Simulation summary

compound & symmetry & system & method & result \\
\hline
BeHg4S5 & I-4 & - & MS1 & hole effective mass m$_{h}$* harmonically averaged over directions 0.214 m0 \\
tetragonal Rb$_{2}$ZnGeSe$_{4}$ & #121 & - & PBEsol & electron effective mass 0.49 m0 \\
tetragonal Pd$_{4}$Pt$_{4}$Ag & #139 & - & r2SCAN & crystallographic density D$_{x}$ 15.88 g/cm³; nearest-neighbor distance averaged over all atoms 2.766 angstrom; cell length a 8.406 angstrom; c-axis length 3.890 angstrom; average distance from Pt to its 12 nearest neighbors 2.781 angstrom; average distance from Pd to its 12 nearest neighbors 2.787 angstrom \\
tetragonal Ca$_{2}$IrH$_{5}$ & #107 & - & PBEsol & V/N 11.4 Å³ per atom \\
trigonal ZrNiAgAl & #164 & - & PET-OMat-S (machine-learned potential) & ΔH$_{f}$ -0.38 eV atom⁻¹ \\
Rb4MgP2 & R-3m & - & PET-MAD-S 1.6 (machine-learned potential) & single-crystal elastic constant C44 4.05 GPa; Poisson's ratio (Hill) 0.325; aggregate compressional wave velocity V$_{P}$ 2.986 km/s; polycrystalline shear wave velocity 1.522 km/s; Debye temperature from elastic constants 146.9 K \\
tetragonal AgCuSn & #139 & - & PET-OMAD-S (machine-learned potential) & single-crystal elastic constant C44 0.66 GPa; Poisson's ratio (Hill) 0.445; aggregate compressional wave velocity V$_{P}$ 3.336 km/s; polycrystalline shear wave velocity 1.047 km/s; Debye temperature from elastic constants 136.2 K \\
rhombohedral SrAg$_{2}$Ga & #166 & +1.6% [1$\bar{1}$00] uniaxial strain, lateral dimensions fixed & r2SCAN+D3(BJ)-ATM & electronic DOS in a window of about ±0.2 eV centered on the Fermi energy 0.470 states/eV per atom; Fermi-surface average of v$_{F}$ 7.015 10⁵ m/s; stress along the uniaxial loading direction (positive for tension) 1.601 GPa \\